Crystal  Case  lab value  Theory  Result
ZrCo2Ni4  (101) film, about 11 Å thick (on the ordered crystal's own axes)  -  PBEsol+DMFT  maximum long-time d-shell magnetic moment in the paramagnetic phase 1.068 μB; largest instantaneous d-shell magnetic moment 1.684 μB; m*/m_band 2.165
2H-GaS  -  band gap 2.5 eV  LDA  calculated max. energy gap near E_F 1.493 eV; calculated energy separation between the highest filled and lowest empty states 1.493 eV